Computed values

## hafnium titanium silicide HfTiSi4 (F222), (110) face, 6.3 Å film
DFT (PBEsol) results
surface energy: 2.36 J/m2

## tetragonal SiS2, (110) face, 13.3 Å film
PBE+D3(BJ) results
remark: doubtful: it includes the strain energy of another functional's geometry
surface energy: 0.80 J/m2

## Ag-In compound AgIn (P3m1), (11-20) face, 7.8 Å film
PET-OMAD-S (machine-learned potential) results
surface energy: 0.57 J/m2

## tantalum oxide Ta2O5 (Pmmn), (010) face, 13.0 Å film
DFT (PBEsol) results
surface energy: 0.77 J/m2

## Fe-Co-Pt-Ni compound FeCoPtNi (Pmm2), (110) face, 8.4 Å film
DFT (PBEsol) results
surface energy: 2.11 J/m2

## gallium aluminum nitride GaAlN2 (Cm), (010) face, 7.9 Å film
DFT (PBE) results
remark: doubtful: it includes the strain energy of another functional's geometry
surface energy: 2.16 J/m2

## HfZrN2 (P-6m2), (11-20) surface, 9.4 Å film
PET-MAD-S 1.6 (machine-learned potential) results
surface energy: 2.66 J/m2

## calcium beryllium germanide CaBe2Ge2 (P4/nmm), (100) face, 3.9 Å film
rSCAN results
remark: doubtful: it includes the strain energy of another functional's geometry
surface energy: 0.92 J/m2

## Si3C (Imm2), (110) face, 6.5 Å film
PET-OMat-S (machine-learned potential) results
surface energy: 1.48 J/m2

## mercury zinc sulfide Hg4ZnS5 (R3m), (11-20) face, 4.2 Å film
DFT (PBE) results
surface energy: 0.12 J/m2

## Ag-Sn compound AgSn2 (I4/mmm), (110) face, 9.1 Å film
DFT (PBEsol) results
surface energy: 0.58 J/m2

## palladium telluride PdTe2 (Pa-3), (001) face, 10.0 Å film
DFT (PBE) results
surface energy: 0.26 J/m2

## InGaNAs (P3m1), (11-20) face, 7.6 Å film
DFT (PBE) results
surface energy: 0.42 J/m2

## zinc-blende GaN (F-43m), (110) face, 11.2 Å film
DFT (r2SCAN) results
remark: doubtful: it includes the strain energy of another functional's geometry
surface energy: 1.98 J/m2

## CaCd2C3N6 (C2/m), (010) face, 10.7 Å film
SCAN results
remark: doubtful: it includes the strain energy of another functional's geometry
surface energy: 0.55 J/m2

## B11 TiCu, (001) face, 11.7 Å film
rev-vdW-DF2 results
remark: doubtful: it includes the strain energy of another functional's geometry
surface energy: 2.80 J/m2

## GeSiN2O (P21), (001) face, 9.7 Å film
MACE-MPA-0 (machine-learned potential) results
surface energy: 1.41 J/m2

## HfSiO4 (F-43m), (110) face, 5.9 Å film
DFT (LDA) results
remark: doubtful: it includes the strain energy of another functional's geometry
surface energy: 0.57 J/m2

## C49 TiSi2, (001) face, 8.9 Å film
DFT (PBEsol) results
remark: doubtful: it includes the strain energy of another functional's geometry
surface energy: 1.92 J/m2

## 2H-GaSb, (10-10) face, 11.2 Å film
PET-OMat-S (machine-learned potential) results
surface energy: 0.38 J/m2

## orthorhombic PtSi, (001) face, 8.9 Å film
DFT (r2SCAN) results
remark: doubtful: it includes the strain energy of another functional's geometry
surface energy: 1.60 J/m2

## Ga3AlAs3Sb (Cm), (010) face, 4.1 Å film
MACE-MPA-0 (machine-learned potential) results
surface energy: 0.49 J/m2

## NaAgClBr (R3m), (11-20) face, 6.2 Å film
DFT (PBE) results
surface energy: 0.20 J/m2

## tantalum niobium nitride Ta2NbN3 (P-62m), (10-10) face, 4.5 Å film
PET-MAD-S 1.6 (machine-learned potential) results
surface energy: 3.28 J/m2